First-principles data

Calculations on the reaction Rh(acac)(cod)* → Rh(cyclo[CCH2CH2CHCHCH2CH2CH])(acac)* + H* on Rh(211) precovered with 11.2 H per nm² (1.78 nm² cell, acac: acetylacetonate, cod: 1,5-cyclooctadiene) with optB88-vdW//rev-vdW-DF2 (remark: the same calculation in rev-vdW-DF2 missed its lab check on clean surfaces' barriers) yield a reaction barrier measured from the adsorbed reactant of 0.10 eV and an apparent activation energy relative to the gas-phase reactant of -1.96 eV.

Calculations on the dissociation of adsorbed Ni(PF3)4 into adsorbed Ni(PF3)3 and PF3 on the Al/Ni-terminated NiAl(110) surface bearing 11.0 H atoms per nm² (1.64 nm² cell) with optB88-vdW//rev-vdW-DF2 (remark: the same calculation in rev-vdW-DF2 missed its lab check on clean surfaces' barriers) yield a reaction barrier measured from the adsorbed reactant of 1.22 eV, an apparent activation energy relative to the gas-phase reactant of 0.48 eV and a transition-state destabilization relative to the clean surface, both energies referenced to the gas (positive = less stable) of -0.09 eV.

With r2SCAN+rVV10//rev-vdW-DF2, we obtain for Ir(acac)3* → Ir(acac)2* + acac* on Zn-precovered Ir(111) (15.5 Zn/nm²) (1.61 nm² cell, acac: acetylacetonate) (remark: the same calculation in rev-vdW-DF2 missed its lab check on clean surfaces' barriers) a reaction barrier measured from the adsorbed reactant of 1.78 eV and an apparent activation energy relative to the gas-phase reactant of 1.14 eV.

Calculations on CH3CH2I* → C2H5* + I* on Ru(0001) already carrying 9.8 × 10¹⁴ CO/cm² (1.02 nm² cell) with optB88-vdW//rev-vdW-DF2 (remark: the same calculation in rev-vdW-DF2 missed its lab check on clean surfaces' barriers) yield a reaction barrier measured from the adsorbed reactant of 0.71 eV, a reverse Ea relative to isolated adsorbed products of 1.31 eV and a transition-state destabilization relative to the clean surface, both energies referenced to the gas (positive = less stable) of 0.62 eV.

Calculations on the elementary step Co(CO)3(NO)* → Co(CO)2(NO)* + CO* on CoSi2(110) with mixed Co/Si termination with optB88-vdW//rev-vdW-DF2 (remark: the same calculation in rev-vdW-DF2 missed its lab check; a bond is so stretched that an adsorbate may be little more than its pieces; a ligand is bound by another atom than usual; the barrier may be far too high, as the path may not begin at the reactant's lowest pose; it probably has a faster way to split; the saddle is mainly another motion than the bond's breaking) yield a reaction barrier measured from the adsorbed reactant of 0.55 eV.

With RPBE//rev-vdW-DF2, we obtain for the reaction Mo(N(CH3)2)4* → Mo(N(CH3)2)3* + N(CH3)2* on Mo(110) precovered with 5.7 CH3 per nm² (1.75 nm² cell) (remark: the reactant is unbound in this method, so this means little) a reaction barrier measured from the adsorbed reactant of 0.66 eV.

Calculations on the elementary step CH2NH2* → CH2* + NH2* on RuAl(110) with mixed Al/Ru termination with RPBE//rev-vdW-DF2 (remark: further bonds break past the saddle) yield a reaction barrier measured from the adsorbed reactant of 1.04 eV.

With optB88-vdW//rev-vdW-DF2, we obtain for the elementary step SiH3Cl* → SiH2Cl* + H* on the Si termination of tetragonal MoSi2(112) at 16.9 nm⁻² F precoverage (1.24 nm² cell) (remark: the same calculation in rev-vdW-DF2 missed its lab check on clean surfaces' barriers; the surface itself rearranges; the layer has a lower arrangement that the search missed; the layer rearranges into a higher form than its reference, and a lower one may exist; may include a further rebuilding of the surface) a reaction barrier measured from the adsorbed reactant of 1.85 eV.

With RPBE//rev-vdW-DF2, we obtain for the reaction Cu(acac)2* → Cu(CH3C(O)CHC(CH2)O)(acac)* + H* on Al/Cu-terminated η2-CuAl(001) (axes b < c < a) (acac: acetylacetonate) (remark: it probably has a faster way to split) a reaction barrier measured from the adsorbed reactant of 0.86 eV and an apparent activation energy relative to the gas-phase reactant of -1.43 eV.

Calculations on the reaction CH3CH* → CH3C* + H* on Ni/Si-terminated NiSi(010) (axes b < a < c) with optB88-vdW//rev-vdW-DF2 (remark: the same calculation in rev-vdW-DF2 missed its lab check) yield a reaction barrier measured from the adsorbed reactant of 0.90 eV.

With r2SCAN+rVV10//rev-vdW-DF2, we obtain for the reaction Si2H6* → 2 SiH3* on Si-terminated PtSi(011) (axes b < a < c) precovered with 3.8 CH3 per nm² (1.58 nm² cell) (remark: the same calculation in rev-vdW-DF2 missed its lab check on clean surfaces' barriers) a reaction barrier measured from the adsorbed reactant of 0.61 eV, a reverse Ea relative to isolated adsorbed products of 2.26 eV, an apparent activation energy relative to the gas-phase reactant of 0.15 eV and a transition-state destabilization relative to the clean surface, both energies referenced to the gas (positive = less stable) of 0.04 eV.

With r2SCAN+rVV10//rev-vdW-DF2, we obtain for the AlHBr* → AlH* + Br* step on Al-terminated D0₂₃-ZrAl3(110) (remark: the same calculation in rev-vdW-DF2 missed its lab check) a reaction barrier measured from the adsorbed reactant of 0.20 eV.

Calculations on F loss from SiFI* to give SiI* and F* on the Si-terminated (210) facet of HfSi (axis convention b < c < a) with r2SCAN+rVV10//rev-vdW-DF2 (remark: the same calculation in rev-vdW-DF2 missed its lab check) yield a reaction barrier measured from the adsorbed reactant of 0.46 eV.

With rev-vdW-DF2, we obtain for C2H5(a) → CH3(a) + CH2(a) at the Al-terminated Ni2Al3(10-11) surface (remark: this method missed its lab check) a reaction barrier measured from the adsorbed reactant of 1.93 eV.

Calculations on the reaction Si3H8* → SiH3SiH2SiH2* + H* on Ni-terminated δ-Ni2Si(100) (axes b < a < c) precovered with 5.7 CO per nm² (1.05 nm² cell) with r2SCAN+rVV10//rev-vdW-DF2 (remark: the same calculation in rev-vdW-DF2 missed its lab check on clean surfaces' barriers; the layer rearranges into a higher form than its reference, and a lower one may exist; it may split as it lands) yield a reaction barrier measured from the adsorbed reactant of 0.04 eV.